First-principles data

According to r²SCAN molecular dynamics, the recoil ejection of HfCl from the surface of amorphous HfO2 with 6.7 OH per nm², then modified (added HCl: 0.8 per nm²) (one trajectory at 0 K in a 1.19 nm² cell, HfCl recoiling as a unit along the outward normal with 20.41 eV, with 6 Hf-O bonds to the surface and Hf 3.26 Å under the highest atom, departing fragment: kicked atoms with clinging ligands, less any broken away) (remark: may be off, as the trajectory didn't conserve energy well; a learned potential made the glass) has a sphere-projected magnetic moment of the leaving fragment at 328.33 fs of 0.00 μ_B.